Simulation summary

ωB97M-V/SMD//B3LYP-D4 run on first transition state in the aqueous cleavage of the Si-Si bond of Si(OH)3-Si(OH)3 (a cluster model of silicon) by OH⁻, 3 further explicit waters, etchant at 1 mol/L, associative path; at this point: Si-O forms finished: Wiberg index of the scissile Si–Si bond to the leaving group = 0.80, net atomic charge of the silicon centre from intrinsic atomic orbitals = 1.41 e, IAO charge on the leaving Si = 1.45 e, Wiberg bond index of the forming Si–O bond = 0.20
ωB97M-V/SMD//B3LYP-D4 run on transition state in the aqueous oxidation of the Si-Si bond of SiH2-Si on an edge of a ten-atom cage cut from silicon and capped with H, as on a (100) face (a cluster model of silicon) by H2O2 with HCl, 3 further explicit waters, etchant at 1 mol/L, its parts already together, one-step oxidation; at this point: 2 Si-O bonds form, Si-Si breaks, O-O breaks and 2 H transfers finished: Wiberg index of the scissile Si–Si bond to the leaving group = 0.80, net atomic charge of the silicon centre from intrinsic atomic orbitals = 0.45 e, IAO charge on the leaving Si = 0.02 e, Wiberg bond index of the forming Si–O bond = 0.35
ωB97M-V/SMD//B3LYP-D4 run on third transition state in the aqueous oxidation of the Si-Si bond of Si(OH)3-SiH2OH (a cluster model of silicon) by H2O2, 3 further explicit waters, etchant at 1 mol/L, multistep oxidation; at this point: Si-O forms, Si-Si breaks, O-O breaks and 2 H transfers finished: Wiberg index of the scissile Si–Si bond to the leaving group = 0.61, net atomic charge of the silicon centre from intrinsic atomic orbitals = 1.58 e, IAO charge on the leaving Si = 0.79 e
ωB97M-V/SMD//B3LYP-D4 run on the second transition state in the aqueous oxidation of the Si-Si bond of SiH(SiH3)F-SiH3 (a cluster model of silicon) by H2O2 with F⁻, 3 further explicit waters, etchant at 1 mol/L, its parts already together, multistep oxidation; at this point: Si-O forms, Si-Si breaks, O-O breaks and 3 H transfers finished: Wiberg index of the scissile Si–Si bond to the leaving group = 0.69, net atomic charge of the silicon centre from intrinsic atomic orbitals = 0.92 e, IAO charge on the leaving Si = 0.29 e
ωB97M-V/SMD//B3LYP-D4 run on third first-order saddle point for NH2O⁻-induced rupture of the Si-Si bond in a Si(SiH3)2F-SiH3 cluster representing silicon, in aqueous solution, 3 further explicit waters, etchant at 1 mol/L, associative path; at this point: Si-Si breaks finished: Wiberg index of the scissile Si–Si bond to the leaving group = 0.30, net atomic charge of the silicon centre from intrinsic atomic orbitals = 1.07 e, IAO charge on the leaving Si = -0.14 e
ωB97M-V/SMD//B3LYP-D4 run on third transition state in the aqueous cleavage of the Si-Si bond of SiF3-SiH2PH2 (a cluster model of phosphorus-doped silicon) by HF2⁻, 3 further explicit waters, etchant at 1 mol/L, associative path; at this point: Si-Si breaks finished: Wiberg index of the scissile Si–Si bond to the leaving group = 0.10, net atomic charge of the silicon centre from intrinsic atomic orbitals = 2.06 e, IAO charge on the leaving Si = -0.20 e
ωB97M-V/SMD//B3LYP-D4 run on second transition state in the aqueous oxidation of the Si-Si bond of Si(SiH3)(OH)2-SiH3 (a cluster model of silicon) by HO2⁻, 1 further explicit water, etchant at 1 mol/L, multistep oxidation; at this point: Si-O forms, Si-Si breaks, O-O breaks and H transfer finished: Wiberg index of the scissile Si–Si bond to the leaving group = 0.66, net atomic charge of the silicon centre from intrinsic atomic orbitals = 1.27 e, IAO charge on the leaving Si = 0.27 e
ωB97M-V/SMD//B3LYP-D4 run on intermediate in the aqueous oxidation of the Si-Si bond of SiF-Si at a corner of a ten-atom cage cut from silicon and capped with H, as on a (111) face (a cluster model of silicon) by H2O2 with F⁻, 3 further explicit waters, etchant at 1 mol/L, its parts already together, multistep oxidation; at this point: adduct finished: Wiberg index of the scissile Si–Si bond to the leaving group = 0.75, net atomic charge of the silicon centre from intrinsic atomic orbitals = 0.77 e, IAO charge on the leaving Si = 0.08 e, Si-O WBO (newly formed bond) = 0.61
ωB97M-V/SMD//B3LYP-D4 run on SiF3–SiH2OH in aqueous solution, pre-attack state, target bond denoted by the dash finished: Wiberg index of the scissile Si–Si bond to the leaving group = 0.88, net atomic charge of the silicon centre from intrinsic atomic orbitals = 1.65 e, IAO charge on the leaving Si = 0.85 e, HOMO energy = -10.710 eV, LUMO level (possibly a diffuse orbital) = 0.582 eV
ωB97M-V/SMD//B3LYP-D4 run on the first transition state in the aqueous cleavage of the Si-Si bond of SiH2-SiH2 in the ring SiH2(SiH2)4 (a cluster model of amorphous silicon) by water, 3 further explicit waters, in pure water, direct path with no adduct; at this point: Si-O forms, Si-Si breaks and 2 H transfers finished: Wiberg index of the scissile Si–Si bond to the leaving group = 0.36, net atomic charge of the silicon centre from intrinsic atomic orbitals = 0.70 e, IAO charge on the leaving Si = -0.24 e, Wiberg bond index of the forming Si–O bond = 0.55
ωB97M-V/SMD//B3LYP-D4 run on first transition state in the aqueous cleavage of the Si-Si bond of Si(OH)2-Si on an edge of a ten-atom cage cut from silicon and capped with H, as on a (100) face (a cluster model of silicon) by acid hydrolysis with H3O⁺, 3 further explicit waters, etchant at 1 mol/L, direct path with no adduct; at this point: Si-O forms, Si-Si breaks and H transfer finished: Wiberg index of the scissile Si–Si bond to the leaving group = 0.28, net atomic charge of the silicon centre from intrinsic atomic orbitals = 1.45 e, IAO charge on the leaving Si = -0.40 e, Wiberg bond index of the forming Si–O bond = 0.61
ωB97M-V/SMD//B3LYP-D4 run on first TS in OH⁻-mediated Si-Si bond cleavage of the silicon cluster Si(SiH3)3-SiH3 in water, 3 further explicit waters, etchant at 1 mol/L, associative path; at this point: Si-O forms finished: Wiberg index of the scissile Si–Si bond to the leaving group = 0.83, net atomic charge of the silicon centre from intrinsic atomic orbitals = 0.10 e, IAO charge on the leaving Si = 0.20 e, Wiberg bond index of the forming Si–O bond = 0.23
ωB97M-V/SMD//B3LYP-D4 run on first transition state in the aqueous oxidation of the Si-Si bond of SiH2-Si on an edge of a ten-atom cage cut from silicon and capped with H, as on a (100) face (a cluster model of silicon) by H2O2 with NH3, 3 further explicit waters, etchant at 1 mol/L, its parts already together, multistep oxidation; at this point: Si-O forms finished: Wiberg index of the scissile Si–Si bond to the leaving group = 0.89, net atomic charge of the silicon centre from intrinsic atomic orbitals = 0.36 e, IAO charge on the leaving Si = -0.03 e, Wiberg bond index of the forming Si–O bond = 0.16
ωB97M-V/SMD//B3LYP-D4 run on the first transition state in the aqueous cleavage of the Si-Si bond of Si(OH)3-SiF3 (a cluster model of silicon) by F⁻, 3 further explicit waters, etchant at 1 mol/L, associative path; at this point: Si-F forms finished: Wiberg index of the scissile Si–Si bond to the leaving group = 0.81, net atomic charge of the silicon centre from intrinsic atomic orbitals = 1.50 e, IAO charge on the leaving Si = 1.59 e, Wiberg bond index of the forming Si–F bond = 0.14
ωB97M-V/SMD//B3LYP-D4 run on intermediate in the aqueous oxidation of the Si-Si bond of Si(SiH3)2F-SiH3 (a cluster model of silicon) by H2O2 with F⁻, 3 further explicit waters, etchant at 1 mol/L, its parts already together, multistep oxidation; at this point: adduct finished: Wiberg index of the scissile Si–Si bond to the leaving group = 0.94, net atomic charge of the silicon centre from intrinsic atomic orbitals = 0.58 e, IAO charge on the leaving Si = 0.36 e, Si-O WBO (newly formed bond) = 0.36
ωB97M-V/SMD//B3LYP-D4 run on the intermediate in the aqueous oxidation of the Si-Si bond of Si(SiH3)(OH)2-SiH3 (a cluster model of silicon) by HO2⁻, no further explicit waters, etchant at 1 mol/L, multistep oxidation; at this point: adduct finished: Wiberg index of the scissile Si–Si bond to the leaving group = 0.85, net atomic charge of the silicon centre from intrinsic atomic orbitals = 1.16 e, IAO charge on the leaving Si = 0.29 e